First-principles data

Cs$_{4}$Li$_{4}$Se$_{3}$S (space group Cm, No. 8) by r²SCAN → m$_{h}$* (harmonic average over directions) 1.400 m0
ordered MoS$_{1.5}$Te$_{0.5}$ (space group Pmc2$_{1}$, No. 26) by LDA → m$_{h}$* (harmonic average over directions) 1.038 m0
K$_{4}$ZnAsP (space group R3m, No. 160) by GGA-PBEsol (remark: doubtful) → m$_{h}$* (harmonic average over directions) 2.252 m0
ordered Sc$_{0.5}$In$_{0.5}$N (space group Pmc2$_{1}$, No. 26) by GAM → m$_{h}$* (harmonic average over directions) 1.914 m0, G$_{H}$ 50.64 GPa, VRH-averaged elastic modulus E 133.2 GPa, Poisson's ratio (Hill) 0.315, polycrystalline P-wave velocity 6.125 km/s, polycrystalline transverse sound velocity 3.183 km/s